At the r²SCAN+rVV10 level, Nb₂Co₃Zn₂ (R-3m, No. 166) shows a net magnetic moment μ of 0.2 Bohr magnetons per atom.